Computed values

formula; symmetry; system; theory; remark; result
F on O's site in amorphous InGaZnO4; -; -; HISS; "a learned potential made the glass; not checked against measurements; some sites trap no further electrons; some of its traps are shallow in r2SCAN, and may ionise in a larger cell"; site-to-site standard deviation of the +1/-1 thermodynamic transition level 0.42 eV
Al7InN8; Cm, no. 8; Br atom occupying a N lattice site, alloy with ordered site occupancy, 2a crystallographic site with 4 adjacent aluminum atoms, 1.94 Å away on average, μi set to the energy per atom of each pure element; rev-vdW-DF2 with HSE06 band edges; "a lower state may be missing; not converged with the cell's size; not checked against measurements"; "formation energy with the Fermi level at midgap 3.42 eV; equilibrium charge state for a mid-gap Fermi level 2 e"
surface reaction WO(C2H4)F3_ads → WOF3_ads + C2H4_ads over W(110); -; -; rev-vdW-DF2; this method missed its lab check; activation energy from the adsorbed reactant 0.36 eV
Ru; P6_3/mmc, no. 194; H interstitial; RPBE + defect scattering theory; -; Δρ0,avg/c in the dilute limit 0.308 μΩ cm per at.%
aqueous half-reaction [RuF4(H2O)2] + e⁻ ⇌ [RuF4(H2O)2]⁻; -; -; PBE0-D3(BJ)/SMD//B3LYP-D4 with 12 explicit outer waters; the method's mean absolute error on like measurements is 0.19 V; E° vs SHE 0.79 V
AlH(CH3)2* dissociation to AlH(CH3)* and CH3* on Al–Ni-terminated NiAl(110) with an adlayer of 12.8 Al atoms nm⁻²; -; surface cell area 0.94 nm²; harmonic transition-state theory on rev-vdW-DF2; "this method missed its lab check on clean surfaces' barriers; an adsorbed state may be short-lived; the surface itself rearranges"; log10(k_rev/s⁻¹) at 300 °C, per site at unit coverages 9.8
reaction Ni(dmap)2* + O* → Ni(CH3N(CH2)CH2CH(CH3)O)(dmap)* + OH* on Ni(111); -; dmap: 1-dimethylamino-2-propoxide; harmonic transition-state theory on optB88-vdW//rev-vdW-DF2; the same calculation in rev-vdW-DF2 missed its lab check on barriers; "log10 of the forward rate constant in site⁻¹ s⁻¹ at 200 °C and unit coverages -1.2; log10 of the forward rate constant in site⁻¹ s⁻¹ at 300 °C and unit coverages 1.3; log10 of the forward rate constant in site⁻¹ s⁻¹ at 400 °C and unit coverages 3.0; log10(k_rev/s⁻¹) at 300 °C, per site at unit coverages 0.6"
adsorbate-free Rh(111); -; Al atom (bonded to 3 Cl, and to 3 Rh of the surface) of intact adsorbed AlCl3, coverage 1.01 × 10¹⁴ cm⁻²; r²SCAN on r²SCAN+rVV10 geometries; at best metastable, as a reacted form is lower; "net Bader charge of the aluminum atom in the ground state 2.26 e; Al Bader charge (core-hole state, incl. hole charge) 1.84 e; extra electrons in the adsorbate's Bader volumes with the core hole relative to the ground state (overestimate of charge transfer) 1.18"